| Compound | Space group | System | expt. | Functional | Result |
|---|---|---|---|---|---|
| ordered HgSe0.5S0.5 | P3m1 | (11-20) slab | - | r2SCAN+rVV10 | ionization potential 5.3 eV |
| ZnAlAsSe | R3m | temperature: 300, carriers: electrons, doping: 19 | - | r2SCAN's bands with HSE06's correction to the gap (with spin-orbit coupling) | calculated band gap with SOC 2.27 eV |
| ZrMo2O8 | C2/c | - | density = 4.771 g/cm³ (monoclinic, powder, X-ray density, X-ray diffraction) | HSEsol | calculated direct band gap 4.57 eV; crystal density 4.88 g cm⁻³; ΔE vs. competing phases -7 meV per atom |
| MoErC2 | Pnma | - | - | r2SCAN meta-GGA | shear modulus G 118 GPa; Young modulus 298 GPa |
| Ruddlesden-Popper Sr2HfO4 | I4/mmm | neutral O vacancy | - | r2SCAN meta-GGA | ΔM_tot per vacancy 0.00 μB |
| MoAl6Sr4O16 | I-4m2 | - | - | r2SCAN meta-GGA | depth of the electron polaron state below the conduction band minimum 3.22 eV; energy gain on self-trapping of an excess electron 1.64 eV |
| OsSbTe | P21/c | - | - | HSE06 hybrid DFT | calculated band gap Eg 1.6 eV |
| NpAgO4 | P21/c | - | - | r2SCAN meta-GGA | average volume per atom 15 Å3/atom |
| AlBO3 | Cc | V(O)[0], under oxygen-rich conditions | - | r2SCAN meta-GGA | E_form 5.8 eV |
| Ru2DySi2 | I4/mmm | - | - | r2SCAN meta-GGA | shear modulus G 87 GPa; Young modulus 223 GPa |
| AuCsGeSe3 | C2/m | - | - | r2SCAN+rVV10 | calculated band gap Eg 1.2 eV |
| Zn3BeTe4 | P-43m | - | - | the study of doping limits (r2SCAN, against HSE06's band edges) | n-type doping limit below the CBM 0.985 eV; p-type doping limit above the VBM -0.65 eV |
| BiInBa | P3m1 | - | - | r2SCAN+rVV10 | crystal density 6.87 g cm⁻³; E_coh 3.24 eV/atom |
| SnMgF4 | C2 | - | - | G0W0 with spin-orbit coupling | calculated band gap Eg 6.3 eV |
| BeMgO2 | Pna21 | (110) slab | - | r2SCAN meta-GGA | surface energy 1.3 J/m^2 |
| Cu3Sn | Cmcm | (150) surface | - | r2SCAN meta-GGA | surface energy 1.0 J/m^2 |